Simulation summary

r²SCAN run on rhombohedral lithium metatantalate, interstitial Sn (Sn_i) diffusion, q=+2 finished: migration barrier (in all three dimensions) = 3.78 eV
r²SCAN run on zinc-blende boron monoarsenide, V_B-mediated Ca_B diffusion, q=-4 (remark: The guest and the vacancy have formal charges of one sign, so they may repel, and be kept together only by the definition; The r2SCAN search in 216 sites also met a path whose top is at only about 3.2 eV) finished: migration barrier (in all three dimensions) = 3.70 eV
r²SCAN run on monoclinic zirconium(IV) oxide, interstitial C (C_i) diffusion, q=-2 (remark: this method missed its lab check) finished: migration barrier (within the (1 0 0) plane) = 1.97 eV
HSE run on β-gallium sesquioxide, interstitial N (N_i) diffusion, q=+3 finished: migration barrier (along [0 1 0]) = 0.65 eV
HSE06 on a learned potential's paths run on Na2Cu(NO3)4 (space group P2_1/c, monoclinic), vacancy-mediated Na self-diffusion, ion charge: 1, path: the easiest finished: migration barrier = 0.40 eV
RPA+ on HSE06's orbitals run on germanium, interstitial P (P_i) diffusion, q=+1 (remark: The program warned of gap_may_close) finished: migration barrier (in all three dimensions) = 0.36 eV
r²SCAN run on gallium monophosphide, interstitial As (As_i) diffusion, q=-1 finished: migration barrier (in all three dimensions) = 1.06 eV
HSE run on tetragonal strontium titanium trioxide, interstitial Au (Au_i) diffusion, q=+3 (remark: r2SCAN's barrier changed by -0.31 eV from the smaller supercell to the larger, so it may not be converged in the cell's size) finished: migration barrier (in all three dimensions) = 3.04 eV
r²SCAN run on SnO (space group P4/nmm), C migration by the vacancy mechanism, tetragonal, on O's site, paired with a vacancy of O, charge 0 finished: migration barrier (within the (0 0 1) plane) = 1.08 eV, top of the highest hop in which the guest moves = 1.06 eV
r²SCAN run on TiO2 (space group P42/mnm), Zn migration by the interstitial mechanism, rutile, charge +2 finished: migration barrier (along [0 0 1]) = 0.06 eV, upper bound on the migration barrier (in all three dimensions) = 1.11 eV
RPA+ on HSE06's orbitals run on Al2O3, Si migration by the vacancy mechanism, θ-phase, on Al's site, paired with a vacancy of Al, charge -2 (remark: this method missed its lab check) finished: migration barrier (along [0 1 0]) = 3.46 eV
HSE run on BN (space group P63/mmc), Ga migration by the interstitial mechanism, hexagonal, charge +1 finished: migration barrier (within the (0 0 1) plane) = 0.25 eV
HSE run on 4H-carborundum, interstitial N (N_i) diffusion, q=-1 finished: migration barrier (within the (0 0 1) plane) = 2.68 eV
RPA+ on r2SCAN's orbitals run on elemental silicon, V_Si-mediated N_Si diffusion, q=-1, unpaired electrons: 2 (remark: r2SCAN's gap at that k-point is only 0.39 eV in one structure, and the RPA is unsure at small gaps; The program warned of lost_moment; this method missed its lab check) finished: migration barrier (in all three dimensions) = 3.10 eV
HSE run on zinc monoxide, interstitial Cu (Cu_i) diffusion, q=+1 finished: migration barrier (within the (0 0 1) plane) = 0.34 eV
RPA+ on r2SCAN's orbitals run on hexagonal lanthanum sesquioxide, interstitial Au (Au_i) diffusion, q=+1 (remark: this method missed its lab check) finished: migration barrier (within the (0 0 1) plane) = 0.29 eV